| compound | symmetry | system | theory | mean nearest-neighbour distance [Å] | slab thickness between the outermost nuclei [Å] | shortest interatomic distance d_min [Å] |
|---|---|---|---|---|---|---|
| Hf3GaN | Cmcm | (110) surface, 6.4 Å film | r²SCAN | 2.255 | 5.203 | 2.039 |
| cesium neptunium bromide Cs2NpBr6 | Fm-3m, no. 225 | (111) face, t_film = 6.3 Å | PBEsol | 2.948 | 3.148 | 2.739 |
| AuSb | R-3m | (11-20) surface, 8.2 Å film | r²SCAN | 2.661 | 6.559 | 2.654 |
| ordered K2Mg0.5Cd0.5Sn (11-20) | P-6m2, no. 187 | t_film = 5.2 Å | r²SCAN | 3.172 | 3.643 | 2.724 |
| strontium niobium oxide Sr2NbO4 | I4/mmm, no. 139 | (100) face, t_film = 10.0 Å | r²SCAN | 2.134 | 8.071 | 1.974 |
| CaYAuAg | F-43m | (110) surface, 10.1 Å film | r²SCAN | 2.978 | 8.097 | 2.915 |
| ScAgSe2 | P212121 | (001) surface, 6.5 Å film | HSE06 | 2.542 | 6.136 | 2.501 |
| cesium lutetium silver fluoride Cs2LuAgF6 | Fm-3m, no. 225 | (110) face, t_film = 9.7 Å | r²SCAN | 2.336 | 9.128 | 2.071 |